First-principles data

Nb4Rh3Ir (space group Pmmm) / DFT-r2SCAN / elastic constant C11 402 GPa / elastic constant C12 181 GPa / elastic constant C13 138 GPa / elastic constant C22 409 GPa / elastic constant C23 181 GPa / elastic constant C33 399 GPa
triclinic Rb8CmO6 (space group P-1, no. 2) / r2SCAN+rVV10 / average QTAIM charge of Rb 0.76 e / mean net atomic charge of curium from Bader analysis 2.20 e / average QTAIM charge of O -1.38 e
monoclinic PbOsBr6 (space group C2/c, no. 15) / r2SCAN+rVV10 / electron density-of-states effective mass 7.0 m_e / NC (300 K) 4.6e+20 cm⁻³ / splitting between the lowest CB and the next like-spin CB 0.00 eV / effective mass (holes) 5.6 m_e / mdh* 5.1 m_e / Nv at 300 K 2.9e+20 cm⁻³
orthorhombic Mg2GaNbN4 (space group Pmn21, no. 31) / DFT-r2SCAN / per-atom electron population of the occupied Ga(4s) states 0.8 / gallium 4s band centre (filled states only, valence band top at zero) -7.75 eV / per-atom electron population of the occupied Ga(4p) states 1.0 / gallium 4p band centre (filled states only, valence band top at zero) -2.94 eV / per-atom electron population of the occupied Nb(4d) states 3.0 / niobium 4d band centre (filled states only, valence band top at zero) -2.71 eV